1. CsLaSnBr₆ in No. 149: r2SCAN with spin–orbit coupling valence spin splitting 40 meV, conduction spin splitting 46 meV
2. TiTaNi in No. 69: r2SCAN unscreened plasma energy of free electrons 3.44 eV, least unscreened plasma energy over polarisations 3.28 eV, lowest plasmon 10.12 eV, plasmonic quality −ε1/ε2 at 633 nm 0.27, sunlight absorbed by an opaque piece 36 %, daylight through a 10 nm film 19 %
3. cryolite (Na₃AlF₆): r2SCAN distance to the next valence band 0.00 eV
4. Ti₃AlO in No. 63: r2SCAN states at the Fermi level 0.57 per eV per atom
5. FeIr₂ in No. 139: r2SCAN mean Bader basin volume (Fe) 9.5 Å³, mean Bader basin volume (Ir) 15.6 Å³
6. Mg5Si3 in I4/mcm: r2SCAN energy of formation -0.06 eV/atom
7. γ-In₂Se₃ in No. 169: r2SCAN+rVV10 elastic constant (C11) 48.8 GPa, elastic constant (C12) 23.0 GPa, elastic constant (C13) 16.8 GPa, elastic constant (C33) 41.6 GPa, elastic constant (C44) 14.4 GPa
8. Ca₄AgAuN₂ in No. 38: r2SCAN states at the Fermi level 0.048 per eV per atom